MgCdHg2Se4 (I-42m) | PET-OMat-S (machine-learned potential) | formation energy: -0.56 eV atom⁻¹
LiGaPb2O6 (P-31m), (10-10) surface, 18.7 Å film | HSEsol | computed VBM–CBM gap: 1.07 eV
tetragonal Sc5In2Al (I4/mmm) | GGA-PBEsol | lowest q = 0 optical phonon frequency ν_opt (minus sign if imaginary): 113.2 cm^-1
orthorhombic CdZn3Se4 (Amm2), Br_{Se} center (next to 2 Cd and 2 Zn), 1/16 substitution | r²SCAN | cell length a: 4.099 Å | b-axis lattice constant: 8.261 Å | c: 11.67 Å | mean dopant-site bond length (CN = 4): 2.752 Å | relative variation of the volume per atom: 2.087 %